[r²SCAN for the defects, against the other code's G0W0 band edges] zirconia (space group Pca21, #29): p-type doping limit above the G0W0 VBM = 1.39 eV, n-type doping limit below the G0W0 CBM = 0.05 eV
[r²SCAN for the defects, against the other code's G0W0 band edges] Zn2TaN3 (space group Cmc21): p-type doping limit above the G0W0 VBM = 1.49 eV, n-type doping limit below the G0W0 CBM = 0.22 eV
[r²SCAN for the defects, against the other code's G0W0 band edges] Ca2Ni3O8 (space group C2/m, #12): p-type doping limit above the G0W0 VBM = 0.46 eV, n-type doping limit below the G0W0 CBM = -0.44 eV
[r²SCAN for the defects, against the other code's G0W0 band edges] Bi2Ti4O11 (space group C2/m): p-type doping limit above the G0W0 VBM = 1.68 eV, n-type doping limit below the G0W0 CBM = 0.65 eV
[r²SCAN for the defects, against the other code's G0W0 band edges] MgZnO2 (space group P3m1, #156): p-type doping limit above the G0W0 VBM = 0.91 eV, n-type doping limit below the G0W0 CBM = -1.01 eV
[r²SCAN for the defects, against the other code's G0W0 band edges] MgAl2O4 spinel (space group Fd-3m): p-type doping limit above the G0W0 VBM = 3.52 eV, n-type doping limit below the G0W0 CBM = 1.62 eV
[r²SCAN for the defects, against the other code's G0W0 band edges] Rb2Ca(SeO3)2 (space group R-3m, #166): p-type doping limit above the G0W0 VBM = 1.37 eV, n-type doping limit below the G0W0 CBM = 2.79 eV
[r²SCAN for the defects, against the other code's G0W0 band edges] Ge2ON2 (space group Cmc21, #36): p-type doping limit above the G0W0 VBM = 2.37 eV, n-type doping limit below the G0W0 CBM = 0.05 eV
[r²SCAN for the defects, against the other code's G0W0 band edges] Lu2PdO4 (space group Cmce): p-type doping limit above the G0W0 VBM = 0.16 eV, n-type doping limit below the G0W0 CBM = -0.09 eV
[r²SCAN for the defects, against the other code's G0W0 band edges] Al2Ge2O7 (space group C2/c): p-type doping limit above the G0W0 VBM = 2.82 eV, n-type doping limit below the G0W0 CBM = 1.69 eV
[r²SCAN for the defects, against the other code's G0W0 band edges] scheelite-type CaMoO4 (space group I41/a): p-type doping limit above the G0W0 VBM = 1.64 eV, n-type doping limit below the G0W0 CBM = 0.07 eV
[r²SCAN for the defects, against the other code's G0W0 band edges] barium hexaselenohypodiphosphate (space group P21/c, #14): p-type doping limit above the G0W0 VBM = 0.56 eV, n-type doping limit below the G0W0 CBM = 0.60 eV
[r²SCAN for the defects, against the other code's G0W0 band edges] CaFe2O4-type strontium yttrium oxide: p-type doping limit above the G0W0 VBM = 1.30 eV, n-type doping limit below the G0W0 CBM = 0.58 eV
[r²SCAN+rVV10 for the defects, against the other code's G0W0 band edges] HgZn3Te4 (space group Pmn21, #31): p-type doping limit above the G0W0 VBM = -0.08 eV, n-type doping limit below the G0W0 CBM = 0.13 eV
[r²SCAN for the defects, against the other code's G0W0 band edges] BaO3 (space group Aea2, #41): p-type doping limit above the G0W0 VBM = 0.43 eV
[r²SCAN+rVV10 for the defects, against the other code's G0W0 band edges] CdGaON (space group Pca21, #29): p-type doping limit above the G0W0 VBM = 2.09 eV, n-type doping limit below the G0W0 CBM = -1.35 eV
[r²SCAN for the defects, against the other code's G0W0 band edges] La2Sn2O7 (space group Fd-3m): p-type doping limit above the G0W0 VBM = 1.45 eV, n-type doping limit below the G0W0 CBM = 0.16 eV